Simulation summary

When the point defect Ta<sub>B</sub> in cubic BAs is calculated with r²SCAN with HSE06 band edges (remark: spin-orbit coupling matters here, and is left out; less sure for a partly filled d or f shell), the donor level (+/0) above E<sub>v</sub> is 0.77 eV, the donor level (+/0) below E<sub>c</sub> is 1.06 eV, the acceptor level (0/−) above E<sub>v</sub> is 1.27 eV and the acceptor level (0/−) below E<sub>c</sub> is 0.55 eV.

When the point defect Cl<sub>N</sub> in Si<sub>2</sub>CN<sub>4</sub> (Aea2) (Wyckoff 8b site, 1-fold coordinated by C, mean neighbour distance 1.21 Å) is calculated with r²SCAN with HSE06 band edges (remark: the host's gap may be too narrow), the transition level (2+/0) above E<sub>v</sub> is 0.46 eV and the transition level (2+/0) below E<sub>c</sub> is 5.31 eV.